| compound | system | theory | remark | vertical charge transition level (0 → -1, at the charge-0 geometry) above the valence band edge of orthorhombic HfO$_2$ [eV] | energy gained by relaxing the defect in charge state -1 from the geometry of charge state 0 [eV] | vertical charge transition level (-1 → 0, at the charge--1 geometry) above the valence band edge of orthorhombic HfO$_2$ [eV] | energy gained by relaxing the defect in charge state 0 from the geometry of charge state -1 [eV] | total mass-weighted displacement, 0/-1 [amu^½ Å] |
|---|---|---|---|---|---|---|---|---|
| missing oxygen atom near the interface of o-HfO$_2$(100) on a-SiO$_2$ | 4.5 Å into the orthorhombic HfO2 from interface 1, at a site bonded to 3 Hf | HSE | one site in one model; a metastable level; this method missed its lab check | 6.27 | 0.77 | 4.47 | 1.03 | 4.5 |